crystal  case  functional  remark  enthalpy at 298 K relative to the separated reactants [kJ/mol]
the reactant complex of the gas-phase reaction Al(CH3CH(CH3)O)(CH3)2 + Si(OCH3)(OSiH3)3 → Al(CH3CH(CH3)O)(CH3O)(CH3) + Si(CH3)(OSiH3)3  singlet; second reactant: a molecular model of a methoxy group; surface modeled: silica  PBE0-D3(BJ)//ωB97X-D3(BJ)  not checked against measurements  -96.1
reactant complex of the gas-phase protolysis Rh(C2H4)2Cp + HCOOH → Rh(C2H4)2(HCOO) + CpH  total electron spin 0  r²SCAN-D4//ωB97X-D3(BJ)  not checked against measurements  -38.0
product complex for the gas-phase ligand-exchange reaction Rh(CH₂CHCH₂)₃ + SiH(CH₃)₃ → RhH(CH₂CHCH₂)₂ + Si(CH₂CHCH₂)(CH₃)₃  total electron spin 0  PBE0-D3(BJ)//ωB97X-D3(BJ)  not checked against measurements  -28.1
pre-reaction adduct for gas-phase formation of HfCl₃ and SiCl(NH₂)₃ from HfCl₄ and Si(NH₂)₃  doublet; second reactant: a molecular model of a K centre, which is a threefold Si with an unpaired electron; surface modeled: silicon nitride  ωB97M-V//ωB97X-D3(BJ)  not checked against measurements; strong spin-orbit coupling is left out  -147.6
entrance-channel complex of the gas-phase ScCl₃ + H → ScCl₂ + HCl abstraction  calculated as a doublet  PBE0-D3(BJ)//ωB97X-D3(BJ)  not checked against measurements  -21.1
product complex of the gas-phase silylation Ru(EtCp)(dmpd) + SiH4 → Ru(EtCp)(SiH3) + Hdmpd  singlet; Hdmpd: 2,4-dimethyl-1,3-pentadiene, dmpd: 2,4-dimethylpentadienyl  r²SCAN-D4//ωB97X-D3(BJ)  not checked against measurements  -67.7
ligand-exchange intermediate for ScBr₃(g) + AlI₃(g) → ScBr₂I(g) + AlBrI₂(g)  singlet state, old and new bonds both present  PW6B95-D3(BJ)//ωB97X-D3(BJ)  not checked against measurements  -151.3
product complex of the gas-phase ligand exchange Mo(N(CH3)2)4 + BH3 → MoH(N(CH3)2)3 + BH2N(CH3)2  total electron spin 0  ωB97M-V//ωB97X-D3(BJ) (ωB97X-V for some structures)  not checked against measurements  -164.8